Simulation summary

Crystal; Case; Method; Remark; Result
an isolated pair of neutral Rb and Xe atoms; lowest electronic state found, relative to the separate atoms; scalar-relativistic PBE0; not checked against measurements; "energy relative to the separated atoms at R = 3.5 Å 0.142 eV; energy relative to the separated atoms at R = 3.75 Å 0.075 eV; energy relative to the separated atoms at R = 4 Å 0.040 eV"
aqueous-phase scission of the silicon–oxygen bond in SiF3-OSiH3 (a molecular model for SiO2) by HCl; 3 further explicit waters, etchant at 1 mol/L, its parts already together, associative path; ωB97M-V/SMD//B3LYP-D4; this method missed its lab check; "G(reactant complex) − G(separated reactants) at 25 °C 21.8 kJ/mol; ΔG‡(TS1) vs. separated reactants (Si–O formation, 25 °C) 40.4 kJ/mol; Gibbs free energy at 25 °C of adduct intermediate Int1 referenced to the infinitely separated reactants 32.2 kJ/mol; G_rel of the 2nd TS (H transfer, 25 °C, reference: reactants at infinite separation) 62.8 kJ/mol; ΔG(IM2) relative to isolated reactants (adduct, T = 25 °C) 39.7 kJ/mol; Gibbs free energy at 25 °C of the 3rd activated complex (Si-Cl bond making plus 2 hydrogen transfers) minus that of the isolated reactants 65.4 kJ/mol"